At the ωB97M-V/SMD//B3LYP-D4 level, the aqueous cleavage of the Si-Si bond of SiF3-SiH3 (a cluster model of silicon) by OH⁻ (3 further explicit waters, etchant at 1 mol/L, associative path) (remark: this method missed its lab check; no saddle was found, so a constrained structure stands in for it) shows a TS1 electronic energy relative to the free reactants (Si-O bond forms) of -21.3 kJ/mol. According to ωB97M-V/SMD//B3LYP-D4, Si-H scission by OH⁻ (aq., SiH(GeH3)F-H cluster for SiGe) (explicit solvation by 3 further H2O, 1 mol dm⁻³ etchant, by an associative mechanism) (remark: this method missed its lab check; no saddle was found, so a constrained structure stands in for it) has an electronic energy change from the isolated reactants to the first TS (silicon–oxygen bond formation and hydrogen transfer) of -23.9 kJ/mol and an electronic energy of the second transition state (Si–H bond breaking) with respect to the isolated reactants of -27.1 kJ/mol. At the ωB97M-V/SMD//B3LYP-D4 level, aqueous Si–N bond cleavage in Si(NHSiH3)2F-NHSiH3 (Si3N4 cluster model) by H2O with the assistance of H3PO4 (explicit solvation by 3 further H2O, 1 mol dm⁻³ etchant, by an associative mechanism) (remark: this method missed its lab check; the vibrations don't confirm a saddle) shows a TS1 electronic energy relative to the free reactants (Si-O bond forms) of -24.7 kJ/mol. At the ωB97M-V/SMD//B3LYP-D4 level, the aqueous-phase oxidation of Si(OH)3-SnH3 (a model cluster for SiGeSn) with H2O2 at the Si-Sn bond (microsolvated by 3 additional H2O, c(etchant) = 1 mol/L, oxidation in multiple steps) (remark: this method missed its lab check; the vibrations don't confirm a saddle) shows a TS1 electronic energy relative to the free reactants (Si-O bond forms) of -8.3 kJ/mol. At the ωB97M-V/SMD//B3LYP-D4 level, the aqueous cleavage of the Sn-O bond of Sn(CH3)(OH)2-OSn(OH)2CH3 (a cluster model of a tin-oxo resist) by oxalic acid (plus 3 explicit H2O, etchant conc. 1 M, route beginning with attachment of the incoming group to the metal) (remark: this method missed its lab check; no saddle was found, so a constrained structure stands in for it; includes the metal's uptake of water; the metal may hold too few waters; forms with a further bridge, which can be much lower, were left out) shows a TS1 electronic energy relative to the free reactants (Sn-O bond forms) of -68.7 kJ/mol. According to ωB97M-V/SMD//B3LYP-D4, the cleavage of the Si–Si bond in the Si cluster model SiH2F-SiH3 by aqueous F⁻ (explicit solvation by 3 further H2O, 1 mol dm⁻³ etchant, by an associative mechanism) (remark: this method missed its lab check; no saddle was found, so a constrained structure stands in for it) has a TS1 electronic energy relative to the free reactants (Si-F bond forms) of -23.6 kJ/mol and an electronic energy of TS3 (Si–O bond formation) relative to separated reactants of 5.1 kJ/mol. At the ωB97M-V/SMD//B3LYP-D4 level, Si–Ge bond cleavage in SiH(GeH3)F-GeH3 (a cluster model of SiGe) by HF2⁻ in aqueous solution (explicit solvation by 3 further H2O, 1 mol dm⁻³ etchant, by an associative mechanism) (remark: this method missed its lab check; no saddle was found, so a constrained structure stands in for it) shows a TS1 electronic energy relative to the free reactants (Si-F bond forms) of -22.4 kJ/mol and an electronic energy of the second transition state (Si–Ge bond breaking) with respect to the isolated reactants of -8.7 kJ/mol. At the ωB97M-V/SMD//B3LYP-D4 level, HO2⁻-mediated Si–H bond oxidation of the Si model cluster Si(SiH3)2F–H in water (microsolvated by 3 additional H2O, c(etchant) = 1 mol/L, oxidation in multiple steps) (remark: this method missed its lab check; no saddle was found, so a constrained structure stands in for it) shows a TS1 electronic energy relative to the free reactants (Si-O bond forms) of -29.3 kJ/mol. According to ωB97M-V/SMD//B3LYP-D4, the aqueous cleavage of the Si-O bond of SiF3-OPO(OH)2 (a cluster model of phosphosilicate glass) by F⁻ (explicit solvation by 3 further H2O, 1 mol dm⁻³ etchant, by an associative mechanism) (remark: this method missed its lab check; no saddle was found, so a constrained structure stands in for it) has a TS1 electronic energy relative to the free reactants (Si-O bond forms) of -92.8 kJ/mol. At the ωB97M-V/SMD//B3LYP-D4 level, H3O⁺-assisted Ga–As bond oxidation by H2O2 in aqueous solution for the Ga(OH)2(H2O)-AsH2 cluster model of GaAs (microsolvated by 3 additional waters, 1 M etchant with its components preassociated, oxidation via a stepwise route) (remark: this method missed its lab check; probably too high, as this functional overestimates saddles with a long O-O bond; includes the metal's uptake of water; the metal may hold too few waters) shows an electronic energy of the first transition state relative to the separated reactants (As-O forms, O-O breaks and H transfer) of 27.8 kJ/mol. According to ωB97M-V/SMD//B3LYP-D4, the aqueous GeF3-SiH3 + F⁻ reaction (Ge–Si cleavage, SiGe cluster model) (explicit solvation by 3 further H2O, 1 mol dm⁻³ etchant, by an associative mechanism) (remark: this method missed its lab check; no saddle was found, so a constrained structure stands in for it) has a TS1 electronic energy relative to the free reactants (Ge-F bond forms) of -28.0 kJ/mol. According to ωB97M-V/SMD//B3LYP-D4, the aqueous cleavage of the Ge-H bond of GeH(GeH3)2-H (a cluster model of germanium) by OH⁻ (4 further explicit waters, etchant at 1 mol/L, direct path with no adduct) (remark: this method missed its lab check; no saddle was found, so a constrained structure stands in for it) has an electronic energy of the first transition state relative to the separated reactants (Ge-O forms and Ge-H breaks) of 72.9 kJ/mol. According to ωB97M-V/SMD//B3LYP-D4, hydrolytic Si–Br scission in SiH3-Br by H3O⁺ under acidic aqueous conditions (explicit solvation by 3 further H2O, 1 mol dm⁻³ etchant, by an associative mechanism) (remark: this method missed its lab check; no saddle was found, so a constrained structure stands in for it; probably too high, as the hydronium must stay beside the bond) has a TS1 electronic energy relative to the free reactants (Si-O bond forms) of 4.5 kJ/mol. According to ωB97M-V/SMD//B3LYP-D4, the reaction of aqueous OH⁻ with SiH2(SiH3)-F (a cluster model of Si after halogen etching) that breaks the Si-F bond (explicit solvation by 3 further H2O, 1 mol dm⁻³ etchant, by an associative mechanism) (remark: this method missed its lab check; no saddle was found, so a constrained structure stands in for it) has an electronic energy change from the isolated reactants to the first TS (silicon–oxygen bond formation and hydrogen transfer) of -20.7 kJ/mol. According to ωB97M-V/SMD//B3LYP-D4, the aqueous oxidation of the Ge-H bond of Ge(SiH3)2(OH)-H (a cluster model of SiGe) by HO2⁻ (3 further explicit waters, etchant at 1 mol/L, multistep oxidation) (remark: this method missed its lab check; no saddle was found, so a constrained structure stands in for it) has a TS1 electronic energy relative to the free reactants (Ge-O bond forms) of -25.7 kJ/mol. At the ωB97M-V/SMD//B3LYP-D4 level, the cleavage of the Si–Si bond in the Si cluster model SiF3-SiH3 by aqueous F⁻ (explicit solvation by 3 further H2O, 1 mol dm⁻³ etchant, by an associative mechanism) (remark: this method missed its lab check; no saddle was found, so a constrained structure stands in for it) shows a TS1 electronic energy relative to the free reactants (Si-F bond forms) of -25.8 kJ/mol. At the ωB97M-V/SMD//B3LYP-D4 level, the aqueous oxidation of the Si-H bond of Si(NH2)3-H (a cluster model of hydrogen-rich nitride or polysilazane) by H2O2 (3 further explicit waters, etchant at 1 mol/L, multistep oxidation) (remark: this method missed its lab check; the vibrations don't confirm a saddle) shows a TS1 electronic energy relative to the free reactants (Si-O bond forms) of 3.9 kJ/mol.